DFT results

Crystal; Symmetry; Case; Theory; Remark; Result
clean Si(001)-(2×1) surface; -; band of the Si-H stretch of SiH2 bonded to C and Ge (2 modes per cell) at the reacting site after the step SiH3CH3(g) → SiH2CH3* + H* (at the two atoms of one dimer (bare Si and bare Ge)), 2.4 nm² surface cell; rev-vdW-DF2; the product may have lower forms; intensity-weighted average harmonic wavenumber 2112 cm^-1
(0001) surface of β-Si3N4 bearing 6.0 NH2 and 6.0 NH per square nanometer; -; band of the symmetric N-H stretch of weakly hydrogen-bonded NH2 bonded to Si (3 modes per cell) at the reacting site before the step N-H* + Si(nPr)Cl3 → N-Si(nPr)Cl2* + HCl, 1.5 nm² surface cell; r2SCAN+rVV10; such values missed their lab check in r2SCAN+rVV10; "intensity-weighted average harmonic wavenumber 3498 cm^-1; harmonic frequency with H replaced by D 2528 cm^-1"
θ-Al2O3; C2/m; interstitial H next to interstitial H, charge 0, Cs symmetry, local vibrational mode: the 3rd highest of 5, a rattling of H2 mixed with its rotation, which is far from harmonic; DFT-r2SCAN; -; ν_harm 1101 cm^-1
OH-terminated α-cristobalite SiO2(101) with 4.9 single Si-OH groups per nm²; -; "gain peak (mostly the O-H stretch of hydrogen-bonded OH bonded to Si; the lower in wavenumber of 2 such) in the infrared difference spectrum (after less before, reacting groups only, field normal to the surface, 20 cm-1 line width) of the step O-H* + SiPh(OMe)3 → O-SiPh(OMe)2* + MeOH, 1.6 nm² surface cell"; r2SCAN+rVV10; "such values missed their lab check in r2SCAN+rVV10; the product may have lower forms"; ν̃_harm 3364 cm^-1
alpha-germanium; -; oxygen interstitial defect adjacent to an oxygen interstitial defect, at the measured lattice, charge 0, Cs symmetry, local vibrational mode: the 3rd highest of 4, shared by the defect's O and O; DFT-HSE06; -; harmonic frequency calculated in the 64-atom host supercell with one k-point 549 cm^-1
AlN(10-10) with all Al on-top sites singly occupied by NH2 and all N on-top sites by H; -; gain peak (mostly the N-C stretch of CH3 bonded to N) in the infrared difference spectrum (after less before, reacting groups only, field normal to the surface, 20 cm-1 line width) of the step N-H* + Hf(NEtMe)4 → N-Hf(NEtMe)3* + HNEtMe, 0.9 nm² surface cell; r2SCAN+rVV10; "noisy force constants; the product may have lower forms"; ν̃_harm 1048 cm^-1
monoclinic hafnia; P21/c; silicon-on-hafnium substitution adjacent to an oxygen interstitial, charge -2, at a 3-fold site of O, C1 symmetry, local vibrational mode: the 3rd highest of 3; PBEsol at r2SCAN's lattice; "its lab check passed, but had no case like this; may lie within the host's longitudinal optical band"; ν_harm 816 cm^-1
4H-silicon carbide; -; carbon interstitial adjacent to a nitrogen interstitial defect, 4H polytype, charge -1, C1 symmetry, local vibrational mode: the highest of 7, shared by the defect's N and C; PBEsol at r2SCAN's lattice; -; ν_harm 1298 cm^-1
wurtzite gallium(III) nitride; -; nitrogen monovacancy adjacent to a hydrogen interstitial defect, charge 0, Cs symmetry, local vibrational mode: the 3rd highest of 3, a bend or wag of H across its bonds to Ga and Ga; PBEsol at r2SCAN's lattice; -; ν_harm 756 cm^-1
bixbyite indium(III) oxide; Ia-3; nitrogen-on-oxygen substitution adjacent to a hydrogen interstitial defect, charge 0, C1 symmetry, local vibrational mode: the highest of 4, mainly a stretch of N-H; PBEsol at r2SCAN's lattice; -; ν_harm 3169 cm^-1
β-gallium(III) oxide; C2/m; lithium-on-gallium substitution adjacent to a hydrogen interstitial defect, charge -1, at a 4-fold site of Ga, Cs symmetry, local vibrational mode: the highest of 2, mainly a stretch of O-H; RPBE at r2SCAN's lattice; -; ν_harm 3586 cm^-1
wurtzite ZnO; P63mc; Li on Zn's site next to N on O's site, charge -1, C3v symmetry, local vibrational mode: the 2nd highest of 4, 2-fold degenerate, in a phonon gap; PBEsol at r2SCAN's lattice; its lab check passed, but had no case like this; ν_harm 329 cm^-1
(2×1)-reconstructed Si0.5Ge0.5(100) surface with each dimer atom capped by a single H; -; gain peak (mostly the Ge-H stretch of GeH bonded to Ge and two Si) in the infrared difference spectrum (after less before, reacting groups only, field normal to the surface, 20 cm-1 line width) of the step Si-H* + Hf(NMe2)4 → Si-Hf(NMe2)3* + HNMe2, 1.2 nm² surface cell; r2SCAN+rVV10; "one random arrangement of the alloy; the product may have lower forms"; ν̃_harm 2045 cm^-1
gaseous NiHI⁺; -; doublet, rearranged, cation of: hydridoiodonickel; ωB97X-D3(BJ); -; "harmonic wave number ν̃ of vibration 1 of 3 in order of increasing energy 205 cm^-1; harmonic wave number ν̃ of vibration 2 of 3 in order of increasing energy 462 cm^-1; harmonic wave number ν̃ of vibration 3 of 3 in order of increasing energy 2340 cm^-1"
ZB gallium(III) arsenide; -; tin-on-gallium substitution adjacent to a hydrogen interstitial defect, charge 0, C3v symmetry, local vibrational mode: the 2nd highest of 2, a bend or wag of H across its bond to Sn, 2-fold degenerate; PBEsol at r2SCAN's lattice; -; harmonic frequency calculated in the 64-atom host supercell with one k-point 692 cm^-1
InGaZnO4; P2/m; N on O's site next to N on O's site, Ga and Zn ordered in rows, charge -1, C1 symmetry, local vibrational mode: the highest of 2; DFT-r2SCAN; its lab check passed, but had no case like this; "ν_harm 767 cm^-1; harmonic LVM frequency (defect nitrogen pair as ¹⁵N¹⁵N instead of ¹⁴N¹⁴N) 746 cm^-1"
HZO; Pc; silicon-on-hafnium substitution adjacent to a hydrogen interstitial defect, polar orthorhombic phase, Hf and Zr in alternate (001) planes, charge -1, C1 symmetry, local vibrational mode: the highest of 6, mainly a stretch of Si-H; DFT-r2SCAN; -; "ν_harm 2725 cm^-1; harmonic frequency with the defect's H replaced by D 1959 cm^-1; wavenumber ν̃ in the harmonic approximation (Si-30 replacing Si-28 on the defect's Si site) 2722 cm^-1"